First-principles data

ReNi9Ga2 [P4/mmm]
functional: r2SCAN
remark: the magnetic order is undecided
net spin moment: 0.1 μ_B/atom

alpha-SbO2
functional: r2SCAN+rVV10
theoretical density: 6.62 g/cm³
energy above the lowest-energy combination of other phases: -87 meV atom⁻¹
cohesion energy: 4.40 eV/atom
experiment: density = 6.64 g/cm³ (cervantite, synthetic); SbO2 (phase not stated): cohesive energy = 4.1853 eV per atom (0 K)